Calculated properties

| Formula | Case | Method | Remark | Thermochemical reaction threshold ΔE(0 K) [eV] |
|---|---|---|---|---|
| gas-phase EI fragmentation pathway MoF$_{2}$Cl$_{3}$ + e⁻ → MoF$_{2}$Cl$_{2}$ + Cl⁺ + 2e⁻ | - | r²SCAN-D4//ωB97X-D3(BJ) | not checked against measurements | 15.63 |
| gas-phase dissociative electron attachment e⁻ + GaH2(OiPr) → GaH(OiPr) + H⁻ | - | CCSD(T)//ωB97X-D3(BJ) | not checked against measurements | 2.70 |
| e + WF$_{3}$Cl → F + WF$_{2}$Cl+ + 2e (dissociative ionization, gas phase) | - | ωB97M-V//ωB97X-D3(BJ) | not checked against measurements; a ground state's spin is unsure | 13.59 |
| the gas-phase dissociative ionization e⁻ + SnCl4(OMe2) → SnCl3(OMe2) + Cl⁺ + 2 e⁻ | - | PBE0-D3(BJ)//ωB97X-D3(BJ) | not checked against measurements | 16.33 |
| the gas-phase dissociative electron attachment e⁻ + WH6 → WH5 + H⁻ | - | r²SCAN-D4//ωB97X-D3(BJ) | not checked against measurements | 2.04 |
| gas-phase ion-pair formation e⁻ + hmds → (CH3)2SiNSi(CH3)3⁺ + CH3⁻ + e⁻ | parent molecule: bis(trimethylsilyl)aminyl radical | CCSD(T)//ωB97X-D3(BJ) | not checked against measurements | 9.39 |
| the gas-phase dissociative electron attachment e⁻ + Mo(tBu)F5 → MoF5⁻ + tBu | - | r²SCAN-D4//ωB97X-D3(BJ) | not checked against measurements | -1.79 |
| gas-phase dissociative ionization e⁻ + AgMe → Ag⁺ + CH3 + 2 e⁻ | - | ωB97M-V//ωB97X-D3(BJ) | not checked against measurements | 9.13 |